| Compound | Case | Functional | Remark | ⁹¹Zr quadrupole coupling constant CQ [MHz] | net spin within the atom's Voronoi cell [electrons] |
|---|---|---|---|---|---|
| monoclinic zirconium dioxide | oxygen monovacancy neighboring a magnesium dopant on a zirconium site, charge +1, spin 1/2, on the O site with 3 Zr at a mean 2.09 Å, about C1 symmetry, nucleus: Zr with 7 O at 2.03 to 2.27 Å, 2.21 Å from the atom with the most spin | r²SCAN on HSE06 geometries | this charge is never the stable one | 20.5 | -0.012 |